Calculations on Sn_Al (site 3 of 3) in TiTaAl₆ [Cmmm] (1 in every 24 substituted) with r²SCAN yield a density of states within about 0.4 eV of the Fermi energy of 0.273 states/eV per atom.
Calculations on Ta2NbC2 [R-3m] with GGA-PBE yield a density of states within about 0.4 eV of the Fermi energy of 0.345 states/eV per atom.
Calculations on Pb_Sn in Mn₃Sn [P6₃/mmc] (25% Pb doping) with GGA-PBEsol yield a density of states within about 0.4 eV of the Fermi energy of 1.105 states/eV per atom, a spin polarization near EF of 30.07 %, a net magnetic moment of the simulation cell (spin only) of 19.82 Bohr magnetons and a maximum spin magnetic moment on a single atom of 1.660 Bohr magnetons.
With GGA-PBE, we obtain for F_N in Ti₃CN₂ [P3̄m1] (1 in every 8 substituted) a density of states within about 0.4 eV of the Fermi energy of 0.381 states/eV per atom.
With GGA-PBE, we obtain for LuTiSi [P4/nmm] a density of states within about 0.4 eV of the Fermi energy of 0.923 states/eV per atom.
Calculations on AuCuAl4 [I422] with GGA-PBEsol yield a density of states within about 0.4 eV of the Fermi energy of 0.331 states/eV per atom.
With r²SCAN, we obtain for H-phase Ti₂CS a density of states within about 0.4 eV of the Fermi energy of 0.305 states/eV per atom.
With rSCAN, we obtain for Cd_Mg (next to 2 Cu and 10 Mg) in Mg₆CuSb [Amm2] (16.7% Cd doping) a density of states within about 0.4 eV of the Fermi energy of 0.289 states/eV per atom.
With GGA-PBEsol, we obtain for O_N (site 2 of 3) in Hf₃CN₂ [P2/m] (1 in every 8 substituted) a density of states within about 0.4 eV of the Fermi energy of 0.266 states/eV per atom.
Calculations on In_Fe in Co₃NiFe₈ [Pm3̄m] (1 in every 16 substituted) with r²SCAN yield a density of states within about 0.4 eV of the Fermi energy of 0.561 states/eV per atom, a spin polarization near EF of -50.97 %, a net magnetic moment of the simulation cell (spin only) of 53.66 Bohr magnetons and a maximum spin magnetic moment on a single atom of 3.016 Bohr magnetons.
With GGA-PBEsol, we obtain for CuZr [R3̄m] a density of states within about 0.4 eV of the Fermi energy of 1.101 states/eV per atom.
Calculations on neutral Nᵢ in rock-salt InN (32 atoms/cell) with GGA-PBE (remark: doubtful) yield a density of states within about 0.4 eV of the Fermi energy of 0.133 states/eV per atom.